Si(100)-(2×1) with two H per dimer, one on each dimer atom, RuO4 adsorbed, 1.18 nm² cell | rev-vdW-DF2//r²SCAN+rVV10 (remark: not checked against measurements; a lower, reacted state exists; an electron probably moves on adsorption) | non-dissociative adsorption energy (negative if bound): -0.33 eV
amorphous indium gallium zinc oxide with an atomic ratio of In:Ga:Zn = 4:1:1, In atom (bonded to 5 O; 3.37 Å from the defect) at interstitial H (charge -1; as H on metal; nearest metals In at 1.8 Å, In at 2.0 Å, In at 2.9 Å, In at 3.0 Å and Ga at 3.0 Å) | r²SCAN (remark: not checked against measurements; a learned potential made the glass; usually not the lowest form at this charge; without the cell's charged background, about 0.2 eV higher per unit of positive charge; with the core hole its sign may differ) | initial-state contribution to the In 1s binding energy shift from the average over In atoms in the defect-free film: -0.34 eV | initial-state ΔBE(In 1s) vs. the same atom without the defect: -0.13 eV
polar orthorhombic (Pca21) ZrO2 with Cd on 3.12% of the cation sites and compensating vacancies on 1.56% of the O sites, stress-free, one quasi-random Zr31CdO63 cell, uniform polarization reversal with the polar and spacer layers swapping roles | r²SCAN (remark: the same calculation in r2SCAN+rVV10 missed its lab check; real films switch at far lower fields) | forward intrinsic coercive field (maximum-slope estimate from the switching path): 8.6 MV/cm | Ec (intrinsic, max. path slope, backward): 7.6 MV/cm
a-InGaZnO4 (low density, 5.53 g/cc), O atom (bonded to 1 In, 1 Ga and 2 Zn; 3.02 Å from the defect) at interstitial H (charge -1; as H on metal; nearest metals Zn at 1.6 Å, Zn at 1.7 Å, Zn at 2.5 Å, Zn at 2.9 Å and Zn at 3.1 Å) | r²SCAN (remark: not checked against measurements; a learned potential made the glass; usually not the lowest form at this charge; includes a lasting rearrangement of the glass; without the cell's charged background, about 0.2 eV higher per unit of positive charge; with the core hole its sign may differ) | initial-state contribution to the O 1s binding energy shift from the average over O atoms in the defect-free film: -0.03 eV | initial-state ΔBE(O 1s) vs. the same atom without the defect: 0.01 eV
clean Mo(110) surface, reaction nPrCOOH → C4H7O2* + H* (by C-H scission; nPrCOOH = butanoic acid), 1.12 nm² cell | rev-vdW-DF2//r²SCAN+rVV10 (remark: not checked against measurements) | reaction energy to the adsorbed products relative to the separated reactants (annealed surface): -1.91 eV
tetragonal germanium dioxide, interstitial hydrogen (H_i), in the growth that favours it most, with chemical potentials relative to the elements of -0.71 eV for H | r²SCAN with HSE06 band edges + a hydrogenic model with r²SCAN's band mass (remark: not checked against measurements) | defect formation energy of the 0 charge state for EF at the valence band edge: 2.25 eV
a-Al2O3 with an OH site density of 7.2 sites/nm², reaction SiH3Me → SiH2Me* + H* (SiH3Me = methylsilane), 1.11 nm² cell | r²SCAN+rVV10 (remark: one patch of a glass that a learned potential made; the slab has a lower form) | Si–O separation at the saddle point for the bond that forms: 1.91 angstrom | H–Al separation at the saddle point for the bond that forms: 1.73 angstrom | dTS(Si–H) of the bond cleaved in the reaction: 1.70 angstrom | lower limit of the transition-state imaginary frequency: 111 cm^-1
the gas-phase protolysis Cu(acac)2 + HCOOH → Cu(HCOO)(acac) + Hacac, Hacac: acetylacetone (enol), acac: acetylacetonate | PBE0-D3(BJ)//ωB97X-D3(BJ) (remark: the same calculation in ωB97M-V missed its lab check on transition metals' reaction enthalpies) | ΔH_rxn at 298 K: 17.8 kJ/mol
ionizing electron collision that splits a free RuBr molecule to give Br + Ru⁺ + 2e | r²SCAN-D4//ωB97X-D3(BJ) (remark: not checked against measurements; includes a large, rough spin-orbit shift; an atom's spin-orbit lowering may be too small) | 0 K thermochemical threshold energy: 10.82 eV
monoclinic zirconia, carbon–vacancy complex (C_O–v_O), charge -1, spin 1/2, on the O site with 4 Zr at a mean 2.21 Å and the O site with 3 Zr at a mean 2.09 Å, about C1 symmetry, nucleus: Zr with 5 O at 2.07 to 2.32 Å and 1 C at 2.10 Å, 3.47 Å from the atom with the most spin | PBEsol on HSE06 geometries (remark: hardly checked against measurements for such a metal; the orbital term is left out, and may be large; the isotropic part lacks core polarization) | axial hyperfine parameter b of ⁹¹Zr (defined by A∥ = a + 2b): -7.45 MHz
copper (Fm-3m), Al-Ti complex formed by replacing two Cu atoms with one Al and one Ti, 108-site supercell, 3.55 Å apart, on lattice sites 3.57 Å apart, sharing 4 host neighbours | r²SCAN (remark: this method missed its lab check on indium's pairs in Cu and Ag) | binding energy (positive for attraction): 0.046 eV
reaction Rh(acac)3* → Rh(acac)2* + acac* on Rh(111) precovered with 3.8 NH per nm², 1.57 nm² cell, acac: acetylacetonate | optB88-vdW//rev-vdW-DF2 (remark: the same calculation in rev-vdW-DF2 missed its lab check on clean surfaces' barriers; only an estimate, as no saddle converged) | activation barrier relative to the adsorbed reactant: 1.24 eV